Calculations on hexagonal WZrGe2 (#187) with HSE06 (remark: doubtful) yield a density of states N(E) averaged over approximately EF ± 0.2 eV of 0.371 states/eV per atom.

Calculations on tetragonal LaRh2PtB (#123) with PBEsol yield a ρ_calc of 11.80 g/cm³, a mean distance to the closest neighbouring atom of 2.304 Å, an a of 4.280 Å, a cell length c of 4.230 Å and a mean distance d_avg of the 12 nearest atoms from the La site of 3.015 Å.

Calculations on Pt3TeS3Se2 (P3m1) with rVV10 (remark: without LO-TO splitting) yield an ω_max(Γ) of 283 cm-1.

With PET-OMat-S (machine-learned potential), we obtain for tetragonal MnSi2 (manganese disilicide) (#140) a volume of 12.6 Å³ per atom.

With vdW-DF2, we obtain for tetragonal InTiAl2Sb4 (#82) a volume of 34.6 Å³ per atom.

With PET-OMAD-S (machine-learned potential), we obtain for rhombohedral ordered Ge0.8Sn0.2Se0.6Te0.4 (#160) (remark: without LO-TO splitting) an ω_max(Γ) of 187 cm-1.

Calculations on tetragonal KBaSeCl (#123) with PBEsol (remark: doubtful) yield a harmonic average of the effective mass of holes over crystal directions of 0.483 m0.

With Stillinger-Weber (force field), we obtain for trigonal ordered Zn0.5Hg0.5Se (#156) a VRH shear modulus G of 22.98 GPa, a Young's modulus E in the Hill approximation of 61.04 GPa, a second-order elastic constant C11 of 100.1 GPa, a second-order elastic constant C12 of 47.08 GPa, a second-order elastic constant C13 of 38.75 GPa and a second-order elastic constant C33 of 86.86 GPa.

Calculations on rhombohedral CdHg2S2Se (#160) with Stillinger-Weber (force field) yield an incompressibility of 62 GPa.

Calculations on tetragonal HfAgSn2 (#123) with r²SCAN yield a density of states N(E) averaged over approximately EF ± 0.2 eV of 0.420 states/eV per atom, an average electron speed at the Fermi level of 6.111 10⁵ m/s, a polarization-averaged intraband plasma energy of 5.752 eV, a Drude plasma frequency for light polarized in the basal plane of 5.793 eV, an unscreened plasma frequency along c of 5.671 eV and a directionally averaged resistivity–mean free path product of 12.22 10⁻¹⁶ Ω m².

With r²SCAN, we obtain for tetragonal HfSnGe2O8 (#82) a ρ_calc of 7.634 g/cm³, a mean distance to the closest neighbouring atom of 1.829 Å, an a of 4.831 Å, a cell length c of 10.63 Å and a mean distance d_avg of the 8 nearest atoms from the Sn site of 2.198 Å.

Calculations on InGaS2 (R3m) (-2% biaxial strain in the (0001) plane) with PBE0 yield a calculated direct gap Eg,dir of 3.106 eV.